crystal & space group & case & theory & remark & N_unpaired (q = +1) & N_unpaired (q = 0) \\
\hline
magnesium platinum oxide (Mg2Pt3O8) & C2/m & F_{O} defect, 4i position, fractional coordinates 0.4, 0, 0.63 & r²SCAN with HSE06 band edges & further charges may be stable & 0.00 & 1 \\